Computed values

Within r2SCAN+rVV10, the cesium uranium sulfide CsUS₃ (space group P6₃/mmc, no. 194) is found to have a S NQCC (absolute value) of 0.406 MHz and a position of the highest-frequency peak in the sulfur NQR spectrum of 0.203 MHz. Within DFT-r2SCAN, the Hf-Ta-Ru compound Hf₂Ta₂Ru (space group I4/mmm, no. 139) is found to have a Ta NQCC (absolute value) of 1324 MHz, a position of the highest-frequency peak in the tantalum NQR spectrum of 284 MHz, an electric field gradient (EFG) Vzz at ruthenium nuclei of -4.87 ×10²¹ V/m², a ηQ(Ru) of 0.00, a Ru NQCC (absolute value) of 54.2 MHz and a position of the highest-frequency peak in the ruthenium NQR spectrum of 16.2 MHz. BiMnFeCmO₆ (space group P2₁, no. 4) was studied in r2SCAN+U, where its Mn NQCC (absolute value) equals 6.48 MHz, its position of the highest-frequency peak in the manganese NQR spectrum equals 1.87 MHz, its electric field gradient (EFG) Vzz at iron nuclei equals 19.3 ×10²¹ V/m² and its ηQ(Fe) equals 0.29. Within DFT-r2SCAN, the titanium copper aluminum nitride Ti₄CuAlN₂ (space group P-6m2, no. 187) is found to have an Al NQCC (absolute value) of 14.2 MHz, a position of the highest-frequency peak in the aluminum NQR spectrum of 4.26 MHz and an electric field gradient (EFG) Vzz at nitrogen nuclei of 0.02 ×10²¹ V/m². the Hf-Pd-Al compound Hf₂Pd₂Al (space group P4/mbm, no. 127) was studied in DFT-r2SCAN, where its Pd NQCC (absolute value) equals 180 MHz, its position of the highest-frequency peak in the palladium NQR spectrum equals 52.5 MHz, its electric field gradient (EFG) Vzz at aluminum nuclei equals 1.73 ×10²¹ V/m², its ηQ(Al) equals 0.00, its Al NQCC (absolute value) equals 6.14 MHz and its position of the highest-frequency peak in the aluminum NQR spectrum equals 1.84 MHz. Within DFT-r2SCAN, the Sc-Zr-Rh compound ScZrRh (space group Cmcm, no. 63) is found to have a Zr NQCC (absolute value) of 43.6 MHz, a position of the highest-frequency peak in the zirconium NQR spectrum of 13.0 MHz, an electric field gradient (EFG) Vzz at rhodium nuclei of -4.53 ×10²¹ V/m² and a ηQ(Rh) of 0.03. Within DFT-r2SCAN, the strontium copper phosphide SrCu₂P₂ (space group I4/mmm, no. 139) is found to have a Cu NQCC (absolute value) of 1.20 MHz, a position of the highest-frequency peak in the copper NQR spectrum of 0.598 MHz, an electric field gradient (EFG) Vzz at phosphorus nuclei of 10.1 ×10²¹ V/m² and a ηQ(P) of 0.00. ThGeN (space group P2₁/m, no. 11) was studied in DFT-r2SCAN, where its Ge NQCC (absolute value) equals 14.5 MHz, its position of the highest-frequency peak in the germanium NQR spectrum equals 2.30 MHz, its electric field gradient (EFG) Vzz at nitrogen nuclei equals 0.91 ×10²¹ V/m², its ηQ(N) equals 0.39, its N NQCC (absolute value) equals 0.449 MHz and its position of the highest-frequency peak in the nitrogen NQR spectrum equals 0.380 MHz. Within DFT-r2SCAN, the Ta-Pd-Pt compound TaPd₂Pt (space group I4/mmm, no. 139) is found to have a Pd NQCC (absolute value) of 10.6 MHz and a position of the highest-frequency peak in the palladium NQR spectrum of 3.17 MHz. the titanium niobium germanide TiNbGe (space group P4/nmm, no. 129) was studied in DFT-r2SCAN, where its Nb NQCC (absolute value) equals 59.3 MHz, its position of the highest-frequency peak in the niobium NQR spectrum equals 9.88 MHz, its electric field gradient (EFG) Vzz at germanium nuclei equals -3.32 ×10²¹ V/m², its ηQ(Ge) equals 0.01, its Ge NQCC (absolute value) equals 15.7 MHz and its position of the highest-frequency peak in the germanium NQR spectrum equals 2.62 MHz. the titanium niobium oxide TiNbO₄ (space group P-1, no. 2) was studied in r2SCAN+U, where its Nb NQCC (absolute value) equals 59.0 MHz and its position of the highest-frequency peak in the niobium NQR spectrum equals 9.81 MHz. the Ba-Zn-Ga compound BaZnGa (space group Cmce, no. 64) was studied in DFT-r2SCAN, where its Zn NQCC (absolute value) equals 13.8 MHz, its position of the highest-frequency peak in the zinc NQR spectrum equals 3.83 MHz, its electric field gradient (EFG) Vzz at gallium nuclei equals -1.74 ×10²¹ V/m², its ηQ(Ga) equals 0.04, its Ga NQCC (absolute value) equals 7.21 MHz and its position of the highest-frequency peak in the gallium NQR spectrum equals 3.60 MHz. the barium strontium antimonide BaSrSb₃ (space group Pnna, no. 52) was studied in r2SCAN+rVV10, where its Sr NQCC (absolute value) equals 17.1 MHz and its position of the highest-frequency peak in the strontium NQR spectrum equals 2.83 MHz. Within DFT-r2SCAN, Ba2SrSi6O12N2 (space group P-3) is found to have a N NQCC (absolute value) of 1.55 MHz and a position of the highest-frequency peak in the nitrogen NQR spectrum of 1.17 MHz. the La-Ag-Zn compound La₂Ag₆Zn₃ (space group P-62m, no. 189) was studied in DFT-r2SCAN, where its Zn NQCC (absolute value) equals 11.5 MHz and its position of the highest-frequency peak in the zinc NQR spectrum equals 3.39 MHz. Within DFT-r2SCAN, the potassium tantalum tungsten oxide KTaWO₆ (space group Ima2, no. 46) is found to have a Ta NQCC (absolute value) of 754 MHz, a position of the highest-frequency peak in the tantalum NQR spectrum of 157 MHz, an electric field gradient (EFG) Vzz at tungsten nuclei of 36.6 ×10²¹ V/m² and a ηQ(W) of 0.06.